Simulation summary

Compound, Symmetry, Case, Theory, Result
Cs4Tl4Te4SeS, "P-1, #2", "-2.25% biaxial strain in the (001) plane, other dimensions held", DFT (r2SCAN), average nearest-neighbor distance ⟨dNN⟩ 3.014 Å; shortest S–X distance (X in the first shell) 2.621 Å; longest S bond length in the first coordination shell 2.621 Å
InCl3, -, "atomically thin sheet, on the lattice of InBr3", hybrid DFT (HSE06), "average nearest-neighbor distance ⟨dNN⟩ 2.568 Å; distance between the outermost atomic planes 2.836 Å; ⟨dNN⟩ (Cl site, 2-fold coordination) 2.568 Å"
Mg2Cd4Se2S3Te, "Cm, #8", +5.4% shear strain between [100] and [010], hybrid DFT (HSE06), average nearest-neighbor distance ⟨dNN⟩ 2.546 Å; shortest Se–X distance (X in the first shell) 2.584 Å; longest Se bond length in the first coordination shell 2.680 Å
SiCl3At, Pmn21, on the lattice of SiBr3At, HSE06+D3, average nearest-neighbor distance ⟨dNN⟩ 2.124 Å; d_avg (Cl site to first-shell neighbours) 2.030 Å
Ir2Al3, I4/mmm, on the lattice of Co2Al3, DFT (r2SCAN), "average nearest-neighbor distance ⟨dNN⟩ 2.474 Å; ⟨dNN⟩ (Ir site, 8-fold coordination) 2.500 Å"
FePd2Se2, Ibam, "-2.4% uniaxial strain along [010], other dimensions held", DFT-PBEsol, average nearest-neighbor distance ⟨dNN⟩ 2.353 Å; shortest Fe–X distance (X in the first shell) 2.275 Å; longest Fe bond length in the first coordination shell 2.780 Å
La3Mg5ScGa6, "F222, #22", on the lattice of La3Y5ScGa6, DFT-PBEsol, "average nearest-neighbor distance ⟨dNN⟩ 2.881 Å; ⟨dNN⟩ (Mg site, 8-fold coordination) 3.073 Å"
ordered W0.4Mo0.6, "C2/m, #12", on the lattice of Nb2Mo3, DFT (r2SCAN), "average nearest-neighbor distance ⟨dNN⟩ 2.761 Å; ⟨dNN⟩ (W site, 14-fold coordination) 2.961 Å"
Fe3Pd3Pt2Ni2, "Pm, #6", +1.8% shear strain between [100] and [010], DFT-PBEsol, average nearest-neighbor distance ⟨dNN⟩ 2.505 Å; shortest Fe–X distance (X in the first shell) 2.412 Å; longest Fe bond length in the first coordination shell 2.953 Å
ScO2, C2/m, "+2.4% biaxial strain in the (001) plane, other dimensions held", hybrid DFT (HSE06), average nearest-neighbor distance ⟨dNN⟩ 1.884 Å; shortest O–X distance (X in the first shell) 1.436 Å; longest O bond length in the first coordination shell 2.170 Å
SC16 GaAs, "Pa-3, #205", "+2.4% biaxial strain in the (001) plane, other dimensions held", DFT (r2SCAN), average nearest-neighbor distance ⟨dNN⟩ 2.429 Å; shortest Ga–X distance (X in the first shell) 2.429 Å; longest Ga bond length in the first coordination shell 2.571 Å
TiSe2, -, atomically thin sheet, DFT (r2SCAN), "average nearest-neighbor distance ⟨dNN⟩ 2.556 Å; distance between the outermost atomic planes 3.044 Å; a-axis lattice constant 3.556 Å; ⟨dNN⟩ (Se site, 3-fold coordination) 2.556 Å"
BeTl2PbTe4, "Fmm2, #42", on the lattice of BeTl2GeTe4, DFT (r2SCAN), "average nearest-neighbor distance ⟨dNN⟩ 2.771 Å; ⟨dNN⟩ (Pb site, 4-fold coordination) 2.877 Å"
Ni3In2Bi, "P6/mmm, #191", "+2.25% biaxial strain in the (0001) plane, other dimensions held", DFT (r2SCAN), average nearest-neighbor distance ⟨dNN⟩ 2.686 Å; shortest Bi–X distance (X in the first shell) 2.713 Å; longest Bi bond length in the first coordination shell 2.713 Å
SrMnCl4, P2/m, on the lattice of CaMnCl4, r2SCAN+rVV10, "average nearest-neighbor distance ⟨dNN⟩ 2.581 Å; ⟨dNN⟩ (Sr site, 6-fold coordination) 2.815 Å"
WCo3Si5, "I-4m2, #119", "+1.6% biaxial strain in the (001) plane, other dimensions held", DFT (r2SCAN), average nearest-neighbor distance ⟨dNN⟩ 2.349 Å; shortest W–X distance (X in the first shell) 2.363 Å; longest W bond length in the first coordination shell 2.363 Å